* ZrPbGeSiO8 [P2, No. 3]: HSEsol theoretical smallest direct gap 3.182 eV